Relaxed structures from a DFT study of the reaction AlCl3* → AlCl2* + Cl* on Al-terminated Al3Ta(110) precovered with 5.7 I per nm²

They can include metastable forms and reference structures, such as a clean host or a free molecule. Learned potentials proposed many of the starting structures, and made any amorphous part.

A slab (Al66I8Ta18), relaxed in rev-vdW-DF2 with the first 48 atoms held:
92
Lattice="10.8783 0 0 -2.7196 12.8247 0 0 0 27.5" pbc="T T F"
Al 1.36 2.138 6
Al 4.079 2.138 6
Al 6.799 2.138 6
Al 9.518 2.138 6
Al -1.36 6.412 6
Al 1.36 6.412 6
Al 4.079 6.412 6
Al 6.799 6.412 6
Al -1.36 10.687 6
Al 1.36 10.687 6
Al 4.079 10.687 6
Al 6.799 10.687 6
Al 0 0 7.36
Ta 2.72 0 7.36
Al 5.439 0 7.36
Ta 8.159 0 7.36
Ta 0 4.275 7.36
Al 2.72 4.275 7.36
Ta 5.439 4.275 7.36
Al 8.159 4.275 7.36
Al 0 8.55 7.36
Ta 2.72 8.55 7.36
Al 5.439 8.55 7.36
Ta 8.159 8.55 7.36
Al 1.36 2.138 8.72
Al 4.079 2.138 8.72
Al 6.799 2.138 8.72
Al 9.518 2.138 8.72
Al -1.36 6.412 8.72
Al 1.36 6.412 8.72
Al 4.079 6.412 8.72
Al 6.799 6.412 8.72
Al -1.36 10.687 8.72
Al 1.36 10.687 8.72
Al 4.079 10.687 8.72
Al 6.799 10.687 8.72
Ta 0 0 10.079
Al 2.72 0 10.079
Ta 5.439 0 10.079
Al 8.159 0 10.079
Al 0 4.275 10.079
Ta 2.72 4.275 10.079
Al 5.439 4.275 10.079
Ta 8.159 4.275 10.079
Ta 0 8.55 10.079
Al 2.72 8.55 10.079
Ta 5.439 8.55 10.079
Al 8.159 8.55 10.079
Al 1.361 2.131 11.422
Al 4.076 2.138 11.416
Al 6.798 2.132 11.416
Al 9.519 2.126 11.421
Al -1.363 6.423 11.407
Al 1.356 6.422 11.441
Al 4.081 6.42 11.442
Al 6.799 6.423 11.407
Al -1.354 10.679 11.441
Al 1.361 10.676 11.406
Al 4.076 10.675 11.406
Al 6.792 10.677 11.438
Ta 2.723 0.018 12.714
Ta 8.154 0.013 12.713
Ta -0.003 4.258 12.704
Ta 5.44 4.255 12.705
Al 5.439 0.051 12.928
Ta 2.717 8.544 12.856
Ta 8.157 8.572 12.865
Al -0.001 0.015 12.979
Al 8.161 4.232 13.006
Al 2.717 4.277 13.049
Al -0.004 8.557 13.001
Al 5.437 8.555 12.999
Al -1.266 6.29 14.033
Al 6.696 6.285 14.027
Al 1.252 10.826 14.03
Al 4.184 10.823 14.029
Al 1.374 2.134 14.137
Al 4.072 2.137 14.133
Al 6.812 2.124 14.142
Al 9.504 2.112 14.139
Al 1.364 6.359 14.196
Al 4.072 6.351 14.202
Al -1.368 10.767 14.205
Al 6.805 10.764 14.202
I 8.138 7.657 15.841
I 2.719 9.49 15.835
I 5.455 1.721 16.516
I 0.003 1.929 16.526
I 0.77 6.306 16.746
I 4.631 6.249 16.759
I -0.792 10.866 16.758
I 6.217 10.893 16.752
